First-principles data

Q: What does r2SCAN meta-GGA give for Fe4Ir2GaSi in P-4m2?
A: The shear modulus is 59.1 GPa, the Young's modulus is 162 GPa, the Poisson ratio is 0.37, the density is 11.7 g/cm³, the hydrostatic bulk modulus is 209 GPa and the universal anisotropy index is 6.9.

Task: estimate the r2SCAN meta-GGA result for Ba2In2Sn2P in C2/m.
Answer: elastic constant (C11) 74.6 GPa, elastic constant (C12) 9.0 GPa, elastic constant (C13) 20.5 GPa, elastic constant (C22) 64.1 GPa, elastic constant (C23) 18.4 GPa and elastic constant (C33) 50.5 GPa